First-principles data

* α-cristobalite SiO2(101) surface with 4.9 single silanol groups per nm², N atom (in C6H19HfInN3O2; bonded to 2 C, Hf and In) of the adsorbed product of the step In-O-H* + Hf(NMe2)4 → In-O-Hf(NMe2)3* + HNMe2 (earlier: InMe3 binds at O-H and loses Me as CH4, then H2O replaces the grafted group's Me with OH, releasing CH4 (twice)), surface coverage 0.61 nm⁻²: HSE06 ΔSCF on r²SCAN+rVV10 geometries (remark: not checked against measurements; the product may have lower forms) core-level N 1s binding-energy shift (relative to N bonded to 2 C and Hf in gaseous Hf(NMe2)4) 1.53 eV